Calculated properties

At the MACE-MPA-0 (machine-learned potential) level, PbS2 [I4/mcm] (on the lattice of PbSe2) (remark: without LO-TO splitting) shows a highest zone-center phonon of 436 cm⁻¹.
According to SevenNet-l3i5 (machine-learned potential), SnGeSeTe [Pm, No. 6] has a lowest optical phonon at the zone centre (negative if imaginary) of 40.94 cm⁻¹.